First-principles data

- SrRu2Ge2 (strontium ruthenium germanide) in P4/nmm, tetragonal: r²SCAN magnetization M 0.0 μB per atom
- VFe4As4 in C2/m: GGA-PBEsol formation enthalpy -0.3 eV atom⁻¹
- TlNiCl3 (thallium nickel chloride) in P63/mmc, hexagonal: r²SCAN+U magnetization M 0.0 μB per atom
- ZrNbN in P4/nmm: r²SCAN crystal density 7.58 g/cc, cohesive energy (E_coh) 6.90 eV atom⁻¹, Fermi-level density of states 0.46 per eV per atom
- Ti2TcSi6 (titanium technetium silicide) in C222, orthorhombic: r²SCAN crystal density 4.96 g/cc, E_compound − E_competing phases 24 meV/atom, cohesive energy (E_coh) 5.36 eV atom⁻¹, Fermi-level density of states 0.34 per eV per atom
- MgCo2Cl6 (magnesium cobalt chloride) in Pnnm, orthorhombic: r²SCAN+U+rVV10 formation enthalpy -1.4 eV atom⁻¹
- PbB2O3F2 in P31m, trigonal: r²SCAN+rVV10 shear modulus G 65.1 GPa, Young's modulus E 155 GPa
- MgSn2F6 (magnesium tin fluoride) in Pnnm, orthorhombic: HSE calculated band gap 5.0 eV
- La-Eu-Pb compound La3Eu2Pb3 in P63/mcm, hexagonal: r²SCAN formation enthalpy -0.7 eV atom⁻¹
- BaV3S6I2 in P321, trigonal: r²SCAN+rVV10 formation enthalpy -1.3 eV atom⁻¹
- potassium diiodoargentate in Pna21, orthorhombic: r²SCAN+rVV10 crystal density 4.52 g/cc, E_compound − E_competing phases 38 meV/atom, cohesive energy (E_coh) 2.69 eV atom⁻¹
- 1T-Li2MnO2, compare: mixture: PBE against the same mixture ΔE_PBE vs. competing-phase mixture 153 meV/atom